Simulation summary

crystal  space group  system  theory  result
tin(II) sulfide  Pnma  biaxially strained by -2.4% in the (010) plane  SevenNet-0 (machine-learned potential)  E_strained − E_unstrained 3.178 meV per atom; half-trace of the in-plane stress tensor (compression negative) -0.878 GPa
ilmenite-type ZnSiO3  R-3  -1.5% uniaxial strain along [1-100]  DFT-PBE  E_strained − E_unstrained 1.934 meV per atom; applied uniaxial stress (σ > 0 for tension) -4.380 GPa
MoSnSi  P3212  -3% biaxial strain in the (0001) plane  r2SCAN+D3(BJ)  E_strained − E_unstrained 33.30 meV per atom; half-trace of the in-plane stress tensor (compression negative) -11.82 GPa
Cs3BrI2  I4/mmm  -2.25% biaxial strain in the (001) plane, other dimensions held  SevenNet-l3i5 (machine-learned potential)  E_strained − E_unstrained 4.109 meV per atom; half-trace of the in-plane stress tensor (compression negative) -0.549 GPa
In3GaPAs3  Pmm2  biaxially strained by -1% in the (001) plane  DFT-PBEsol  E_strained − E_unstrained 1.495 meV per atom; half-trace of the in-plane stress tensor (compression negative) -0.888 GPa
gallium(II) telluride  -  two-dimensional structure, uniaxially strained by +1.5% along a shortest lattice vector, transverse dimensions unchanged  SevenNet-0 (machine-learned potential)  E_strained − E_unstrained 1.306 meV per atom; uniaxial membrane stress (negative in compression) 0.720 N/m
In4SbAs3  P-43m  +3% biaxial strain in the (001) plane  GFN1-xTB (tight binding)  E_strained − E_unstrained 5.245 meV per atom; half-trace of the in-plane stress tensor (compression negative) 0.956 GPa
Cd2Zn2S3Se  P3m1  biaxially strained by -3% in the (0001) plane  DFT-PBEsol  E_strained − E_unstrained 14.92 meV per atom; half-trace of the in-plane stress tensor (compression negative) -3.436 GPa
delta2-molybdenum mononitride  -  biaxially strained by +0.75% in the (0001) plane  SevenNet-0 (machine-learned potential)  E_strained − E_unstrained 1.948 meV per atom; half-trace of the in-plane stress tensor (compression negative) 4.088 GPa
Nb2AsP  Cm  -4.5% strain along the [100] axis, no transverse cell relaxation  PET-MAD-S 1.6 (machine-learned potential)  E_strained − E_unstrained 26.64 meV per atom; applied uniaxial stress (σ > 0 for tension) -12.08 GPa
8H-zinc(II) sulfide  P63mc  biaxially strained by -1.5% in the (0001) plane  Stillinger-Weber (force field)  E_strained − E_unstrained 3.455 meV per atom; half-trace of the in-plane stress tensor (compression negative) -2.066 GPa
Mg2SnBr6  -  two-dimensional structure, isotropic in-plane strain of +1.5%  DFT-PBE  E_strained − E_unstrained 2.100 meV per atom; avg. in-plane σ2D (tension > 0) 0.487 N/m